DFT results

Within r²SCAN+U, Ni2Tl2NaF7 (I4/mmm) is found to have a volume of 14.6 Å³/atom. Within DFT-r2SCAN, BiRhSb (P21/c) is found to have a states at Fermi level with spin-orbit coupling of 0.10 per eV per atom.